Crystal & Symmetry & Functional & Remark & B/G & Longitudinal sound velocity [km s⁻¹] & Transverse speed of sound [km s⁻¹] & Average acoustic velocity [km s⁻¹] & Debye temperature [K] & Minimum lattice contribution to the thermal conductivity [W m⁻¹ K⁻¹] \\
\hline
DyMnB4 & Pbam & r2SCAN meta-GGA & metallic, and in good metals electrons carry most of the heat & 0.99 & 7.81 & 5.12 & 5.61 & 784 & 2.2 \\
Ag$_{2}$Ba$_{2}$Rh & C2/m, #12 & r2SCAN meta-GGA & metallic, and in good metals electrons carry most of the heat & 2.73 & 2.68 & 1.33 & 1.49 & 144 & 0.31 \\
C32H36FeN4 & P-1 & r2SCAN+rVV10 & - & 2.80 & 3.74 & 1.84 & 2.06 & 303 & 1.0 \\
CuGa$_{4}$La$_{2}$Zn$_{3}$ & P$\bar{4}$m2, #115 & r2SCAN meta-GGA & metallic, and in good metals electrons carry most of the heat & 1.75 & 4.54 & 2.58 & 2.87 & 319 & 0.75 \\
AlIn$_{2}$Pt$_{9}$ & P4/mmm, #123 & r2SCAN meta-GGA & metallic, and in good metals electrons carry most of the heat & 3.10 & 4.28 & 2.03 & 2.29 & 272 & 0.74 \\
IrO$_{4}$Pt & P2/m, #10 & r2SCAN meta-GGA & - & 2.52 & 5.66 & 2.88 & 3.23 & 436 & 1.3 \\
LaFe2Al5 & Immm & r2SCAN meta-GGA & metallic, and in good metals electrons carry most of the heat & 1.51 & 5.93 & 3.51 & 3.89 & 445 & 1.1 \\
Cu$_{3}$Ni$_{2}$Pt$_{3}$ & Immm, #71 & r2SCAN meta-GGA & metallic, and in good metals electrons carry most of the heat & 3.05 & 4.56 & 2.17 & 2.45 & 311 & 0.90 \\
AsCd$_{4}$ITe$_{2}$ & I$\bar{4}$2m, #121 & r2SCAN+rVV10 & - & 3.33 & 3.14 & 1.45 & 1.64 & 151 & 0.32 \\
BaCa$_{2}$IrLa & P4/mmm, #123 & r2SCAN meta-GGA & metallic, and in good metals electrons carry most of the heat & 1.89 & 3.44 & 1.92 & 2.14 & 190 & 0.36 \\
CdO$_{2}$Zn & Cm, #8 & r2SCAN meta-GGA & - & 3.84 & 5.18 & 2.28 & 2.57 & 325 & 0.98 \\
In$_{8}$Sr$_{2}$Zn & P4/mmm, #123 & r2SCAN meta-GGA & metallic, and in good metals electrons carry most of the heat & 2.16 & 3.12 & 1.67 & 1.86 & 185 & 0.40 \\
IrSe$_{4}$Ta & Cm, #8 & r2SCAN+rVV10 & - & 2.45 & 2.85 & 1.47 & 1.64 & 175 & 0.41 \\
cubic inverse perovskite OSiSr$_{3}$ & - & r2SCAN+rVV10 & - & 1.25 & 5.27 & 3.28 & 3.62 & 367 & 0.77 \\
Sr2CaBiO6 & P21/c & r2SCAN meta-GGA & - & 2.35 & 5.29 & 2.75 & 3.08 & 371 & 0.98 \\
Bi$_{2}$O$_{7}$TaY & Imma, #74 & r2SCAN meta-GGA & - & 2.05 & 5.51 & 3.00 & 3.34 & 410 & 1.1 \\
C16H12N2O8Zn & Fdd2 & r2SCAN+rVV10 & - & 3.18 & 4.31 & 2.03 & 2.29 & 319 & 1.0 \\
C2H3O7PU & P21/c & r2SCAN+rVV10 & - & 1.61 & 3.97 & 2.32 & 2.57 & 339 & 0.94 \\
C$_{15}$H$_{11}$N$_{3}$O$_{3}$ & Cc, #9 & r2SCAN+rVV10 & - & 2.26 & 3.94 & 2.08 & 2.32 & 325 & 1.0 \\
AgAsNi$_{2}$O$_{6}$ & R3, #146 & r2SCAN+U & - & 2.41 & 6.63 & 3.43 & 3.83 & 524 & 1.6 \\
HfO$_{5}$Y$_{2}$ & C2/c, #15 & r2SCAN meta-GGA & - & 2.47 & 6.06 & 3.11 & 3.48 & 429 & 1.2 \\
AgIn$_{2}$La$_{3}$ & P4/mmm, #123 & r2SCAN meta-GGA & metallic, and in good metals electrons carry most of the heat & 2.32 & 3.39 & 1.77 & 1.98 & 190 & 0.40 \\
Mg$_{2}$O$_{8}$Se$_{3}$ & C2/c, #15 & r2SCAN meta-GGA & - & 1.48 & 4.68 & 2.79 & 3.09 & 378 & 0.96 \\
CaGeSn$_{2}$Te$_{4}$ & P2/m, #10 & r2SCAN+rVV10 & - & 1.59 & 3.84 & 2.25 & 2.49 & 237 & 0.47 \\
O$_{5}$PbTi$_{2}$ & Pmmn, #59 & r2SCAN meta-GGA & - & 1.49 & 4.23 & 2.52 & 2.79 & 347 & 0.90 \\
ScPtCuAl & F-43m & r2SCAN meta-GGA & metallic, and in good metals electrons carry most of the heat & 3.51 & 4.73 & 2.15 & 2.42 & 290 & 0.81 \\
Bi$_{17}$O$_{33}$W$_{3}$ & P1, #1 & r2SCAN+U & - & 1.84 & 3.02 & 1.69 & 1.88 & 222 & 0.56 \\
C$_{3}$NbTi$_{5}$ & C2/m, #12 & r2SCAN meta-GGA & metallic, and in good metals electrons carry most of the heat & 1.70 & 8.42 & 4.83 & 5.37 & 674 & 1.8 \\
AuHf$_{6}$Sn & Pm$\bar{3}$, #200 & r2SCAN meta-GGA & metallic, and in good metals electrons carry most of the heat & 1.72 & 4.01 & 2.29 & 2.55 & 276 & 0.63 \\
chromium(III) tetraphosphate & P2$_{1}$/c, #14 & r2SCAN+U & - & 1.21 & 6.79 & 4.25 & 4.68 & 610 & 1.6 \\
Pt$_{2}$Si$_{3}$W & Pmc2$_{1}$, #26 & r2SCAN meta-GGA & metallic, and in good metals electrons carry most of the heat & 2.04 & 5.37 & 2.93 & 3.26 & 396 & 1.0 \\
BaPdZn & P6$_{3}$/mmc, #194 & r2SCAN meta-GGA & metallic, and in good metals electrons carry most of the heat & 2.74 & 3.32 & 1.64 & 1.85 & 184 & 0.41 \\